DFT-r2SCAN predicts that the (001) surface of BaPdSn in P21/c (ending in Pd over BaSn) has an isotropic part of the surface stress tensor (positive for tension) of 0.6 N/m.
DFT-r2SCAN predicts that the (101) surface of MgCaBa4 in P4/mmm (outermost layer Ba, subsurface Ba and CaMg) has an isotropic part of the surface stress tensor (positive for tension) of 0.3 N/m.
r2SCAN+rVV10 predicts that the (101) surface of Bi3Ba2 in Immm (outermost layer half a plane of Bi, subsurface Ba) has an isotropic part of the surface stress tensor (positive for tension) of 0.6 N/m.
DFT-r2SCAN gives the (111) surface of Rh in Fm-3m (outermost layer Rh, subsurface Rh) an isotropic part of the surface stress tensor (positive for tension) of 2.8 N/m.
DFT-r2SCAN gives the (001) surface of SnPdY in Pnma (outermost layer Y, subsurface PdSn) an isotropic part of the surface stress tensor (positive for tension) of 1.2 N/m.
DFT-r2SCAN gives the (001) surface of Ba2MgGe2O7 in P-421m (ending in 2 Ba over 2 O) an isotropic part of the surface stress tensor (positive for tension) of -0.5 N/m.
r2SCAN+rVV10 predicts that the (101) surface of stannite-type SnCdCu2Te4 (outermost layer half a plane of Cd, subsurface Te) has an isotropic part of the surface stress tensor (positive for tension) of -0.2 N/m.
DFT-r2SCAN gives the (10-11) surface of CaNi3 in R-3m (ending in half a plane of Ca over Ni) an isotropic part of the surface stress tensor (positive for tension) of 2.2 N/m.
DFT-r2SCAN predicts that the (10-11) surface of Al6PtLa2Si4 in R-3m (outermost layer La, subsurface Al) has an isotropic part of the surface stress tensor (positive for tension) of 0.1 N/m.
DFT-r2SCAN gives the (100) surface of ZrLa2S5 in Pnma (outermost layer ZrS, subsurface 2 S) an isotropic part of the surface stress tensor (positive for tension) of -0.8 N/m.
DFT-r2SCAN predicts that the (10-1) surface of Mg2Ca2As3 in C2/m (outermost layer Mg, subsurface CaAs2) has an isotropic part of the surface stress tensor (positive for tension) of 0.8 N/m.
DFT-r2SCAN gives the (0001) surface of Al2MnSi in P63/mmc (outermost layer Al, subsurface MnSi) an isotropic part of the surface stress tensor (positive for tension) of 0.4 N/m.
DFT-r2SCAN predicts that the (110) surface of L12 Cu3Pd in Pm-3m (outermost layer half a plane of Cu, subsurface PdCu) has an isotropic part of the surface stress tensor (positive for tension) of 1.6 N/m.
r2SCAN+U gives the (110) surface of SnNiMgO4 in Imma (outermost layer half a plane of Mg, subsurface NiSnO4) an isotropic part of the surface stress tensor (positive for tension) of 0.5 N/m.
r2SCAN+rVV10 predicts that the (010) surface of orthorhombic SiSe2 in Ibam (outermost layer Se, subsurface Si) has an isotropic part of the surface stress tensor (positive for tension) of 0.1 N/m.
DFT-r2SCAN predicts that the (101) surface of La5Si3 in I4/mcm (outermost layer half a plane of La, subsurface La and Si) has an isotropic part of the surface stress tensor (positive for tension) of 0.5 N/m.
DFT-r2SCAN predicts that the (111) surface of Heusler MnCo2Sb in Fm-3m (outermost layer half a plane of Mn, subsurface Co) has an isotropic part of the surface stress tensor (positive for tension) of 0.2 N/m.
DFT-r2SCAN gives the (210) surface of cubic RuSrO3 in Pm-3m (outermost layer half a plane of SrO, subsurface RuO2) an isotropic part of the surface stress tensor (positive for tension) of 0.7 N/m.
DFT-r2SCAN gives the (100) surface of Ti2Se in Pnnm (outermost layer Se, subsurface TiSe) an isotropic part of the surface stress tensor (positive for tension) of 0.8 N/m.
DFT-r2SCAN gives the (101) surface of Ru2CaAs2 in I4/mmm (outermost layer As, subsurface Ru) an isotropic part of the surface stress tensor (positive for tension) of 1.3 N/m.
DFT-r2SCAN predicts that the (001) surface of Sc3Si in P42/n (outermost layer Sc (out of ScSi), subsurface Si (out of ScSi) and 2 Sc) has an isotropic part of the surface stress tensor (positive for tension) of 0.5 N/m.
DFT-r2SCAN gives the (001) surface of Fe2CaP2 in I4/mmm (outermost layer half a plane of Ca, subsurface P) an isotropic part of the surface stress tensor (positive for tension) of 0.3 N/m.
r2SCAN+rVV10 gives the (100) surface of SnAg2BaSe2S2 in C2 (outermost layer Ag, subsurface SeS) an isotropic part of the surface stress tensor (positive for tension) of 0.8 N/m.
DFT-r2SCAN gives the (-111) surface of PdNi7Si8 in P-1 (outermost layer NiPdSi2, subsurface 2 Ni) an isotropic part of the surface stress tensor (positive for tension) of 1.7 N/m.